DFT results

gaseous SiH2FSiF3 / ωB97X-D3(BJ) / dipole moment: 1.84 D
CHF3 adsorbed on Si(100)-(2×1) with one NH2 and one H per dimer, all NH2 on the same side of the row, adsorbed without dissociation, 0.85/nm² / ωB97M-V//r²SCAN+rVV10 (remark: not checked against measurements) / adsorbate binding energy Eb (more negative = stronger binding): -0.28 eV